Calculated properties

Ca5Ag2Au [I4/mcm] by r2SCAN meta-GGA -> shear modulus G 13.0 GPa, elastic modulus (E) 34.7 GPa, Poisson's ratio ν 0.34, ρ 4.44 g/cm³, B 35.4 GPa, universal anisotropic index 0.43
NiAs-type platinum monobismuthide by r2SCAN meta-GGA -> shear modulus G 31.9 GPa, elastic modulus (E) 87.8 GPa, Poisson's ratio ν 0.38, ρ 14.6 g/cm³, B 118 GPa, universal anisotropic index 0.56
ScVO3 [R-3] by r2SCAN+U -> shear modulus G 81.9 GPa, elastic modulus (E) 216 GPa, Poisson's ratio ν 0.32, ρ 4.37 g/cm³, B 202 GPa, universal anisotropic index 0.17
tetragonal Bi4 Ca1 Pd3 Sr2 [P-4m2] by r2SCAN+rVV10 -> shear modulus G 17.2 GPa, elastic modulus (E) 47.2 GPa, Poisson's ratio ν 0.37, ρ 8.39 g/cm³, B 59.8 GPa, universal anisotropic index 0.18
cubic Au1 Ga1 Zr6 [Pm-3] by r2SCAN meta-GGA -> shear modulus G 59.1 GPa, elastic modulus (E) 151 GPa, Poisson's ratio ν 0.28, ρ 8.15 g/cm³, B 113 GPa, universal anisotropic index 0.26
trigonal Co1 Cr4 Te8 [P-3m1] by r2SCAN meta-GGA -> shear modulus G 23.8 GPa, elastic modulus (E) 60.4 GPa, Poisson's ratio ν 0.27, ρ 6.54 g/cm³, B 41.9 GPa, universal anisotropic index 0.60
melilite-type Sr2MnGe2OS6 by r2SCAN meta-GGA -> shear modulus G 20.4 GPa, elastic modulus (E) 53.3 GPa, Poisson's ratio ν 0.31, ρ 3.43 g/cm³, B 46.0 GPa, universal anisotropic index 0.19 [expt.: density = 3.45 g/cm³ (tetragonal, calculated from lattice parameters, X-ray)]
Cs2TlVF6 [R-3m] by r2SCAN+U -> shear modulus G 15.0 GPa, elastic modulus (E) 40.2 GPa, Poisson's ratio ν 0.34, ρ 5.36 g/cm³, B 40.6 GPa, universal anisotropic index 1.1 [expt.: Cs2TlVF6 (elpasolite, Fm-3m): density = 5.38 g/cm³ (powder)]
orthorhombic Na1 P2 Pt1 Rb1 [Cmcm] by r2SCAN meta-GGA -> shear modulus G 16.8 GPa, elastic modulus (E) 42.7 GPa, Poisson's ratio ν 0.27, ρ 5.05 g/cm³, B 29.5 GPa, universal anisotropic index 0.81
orthorhombic Ga1 Ge3 Sr4 [Pmm2] by r2SCAN meta-GGA -> shear modulus G 30.7 GPa, elastic modulus (E) 73.5 GPa, Poisson's ratio ν 0.20, ρ 4.51 g/cm³, B 40.4 GPa, universal anisotropic index 0.14
orthorhombic lithium hydrazinium tetrafluoroberyllate (LiBeN2H5F4) [Pna21] by r2SCAN meta-GGA -> shear modulus G 17.1 GPa, elastic modulus (E) 44.5 GPa, Poisson's ratio ν 0.30, ρ 1.91 g/cm³, B 36.4 GPa, universal anisotropic index 0.33 [expt.: density = 1.87 g/cm³]
TiNiSi-type YPdAl by r2SCAN meta-GGA -> shear modulus G 32.2 GPa, elastic modulus (E) 87.4 GPa, Poisson's ratio ν 0.36, ρ 6.21 g/cm³, B 103 GPa, universal anisotropic index 0.90
tetragonal Co4 Si7 Ti4 [I4/mmm] by r2SCAN meta-GGA -> shear modulus G 133 GPa, elastic modulus (E) 325 GPa, Poisson's ratio ν 0.23, ρ 5.50 g/cm³, B 199 GPa, universal anisotropic index 0.04
rhombohedral Fe1 Mn2 O24 P6 Ti3 [R3] by r2SCAN+U -> shear modulus G 55.2 GPa, elastic modulus (E) 145 GPa, Poisson's ratio ν 0.31, ρ 3.27 g/cm³, B 128 GPa, universal anisotropic index 0.09
weberite-type Gd3NbO7 [Cmcm] by r2SCAN meta-GGA -> shear modulus G 85.5 GPa, elastic modulus (E) 215 GPa, Poisson's ratio ν 0.26, ρ 7.57 g/cm³, B 142 GPa, universal anisotropic index 0.23
monoclinic Cu1 O6 Te1 Ti1 [C2/c] by r2SCAN meta-GGA -> shear modulus G 47.8 GPa, elastic modulus (E) 122 GPa, Poisson's ratio ν 0.27, ρ 5.46 g/cm³, B 76.0 GPa, universal anisotropic index 1.7
tetragonal As1 Hf1 Sb1 [P4/nmm] by r2SCAN meta-GGA -> shear modulus G 49.5 GPa, elastic modulus (E) 128 GPa, Poisson's ratio ν 0.30, ρ 9.80 g/cm³, B 106 GPa, universal anisotropic index 0.82
triclinic H5 N1 O10 P3 Sm1 [P-1] by r2SCAN+rVV10 -> shear modulus G 27.9 GPa, elastic modulus (E) 70.1 GPa, Poisson's ratio ν 0.26, ρ 3.35 g/cm³, B 43.5 GPa, universal anisotropic index 0.95
monoclinic O4 Sb1 Sc1 [P21/c] by r2SCAN meta-GGA -> shear modulus G 103 GPa, elastic modulus (E) 263 GPa, Poisson's ratio ν 0.28, ρ 5.40 g/cm³, B 193 GPa, universal anisotropic index 1.4
InTi3S6 [R-3] by r2SCAN meta-GGA -> shear modulus G 19.9 GPa, elastic modulus (E) 49.1 GPa, Poisson's ratio ν 0.23, ρ 3.22 g/cm³, B 23.7 GPa, universal anisotropic index 5.7
orthorhombic Cu2 Ga1 La1 Ni1 [Imm2] by r2SCAN meta-GGA -> shear modulus G 17.4 GPa, elastic modulus (E) 49.3 GPa, Poisson's ratio ν 0.42, ρ 7.64 g/cm³, B 97.8 GPa, universal anisotropic index 8.6
hexagonal Ga2 Yb1 [P63/mmc] by r2SCAN meta-GGA -> shear modulus G 50.6 GPa, elastic modulus (E) 120 GPa, Poisson's ratio ν 0.19, ρ 8.61 g/cm³, B 62.7 GPa, universal anisotropic index 0.58
CoPtSi [F-43m] by r2SCAN meta-GGA -> shear modulus G 81.6 GPa, elastic modulus (E) 211 GPa, Poisson's ratio ν 0.29, ρ 11.3 g/cm³, B 168 GPa, universal anisotropic index 0.31
hexagonal In2 Pd6 Sb1 [P-62m] by r2SCAN meta-GGA -> shear modulus G 32.7 GPa, elastic modulus (E) 90.7 GPa, Poisson's ratio ν 0.39, ρ 10.7 g/cm³, B 124 GPa, universal anisotropic index 1.2